1. K2AcBiSe4 (P2/m), neutral copper interstitial defect (Cu_i), 32 atoms per supercell, pure elements as reference: TM (remark: doubtful: it includes the strain energy of another functional's geometry) ΔEf 1.45 eV
2. Nb3MoS7Se (R3m), neutral sulfur vacancy (VS) (site 1 of 7), 36 atoms per supercell, pure elements as reference: SevenNet-0 (machine-learned potential) (remark: doubtful: it includes the strain energy of another functional's geometry) ΔEf 2.55 eV
3. Ga4Al2PAs5 (P1), neutral aluminum vacancy (VAl) (site 1 of 2), 24 atoms per supercell, pure elements as reference: HSE06 (remark: doubtful: it includes the strain energy of another functional's geometry) ΔEf 4.70 eV
4. V5Pd7 (C2/m), neutral boron interstitial defect (B_i), 36-atom simulation cell, V-rich chemical potentials: PET-OMat-S (machine-learned potential) ΔEf 0.40 eV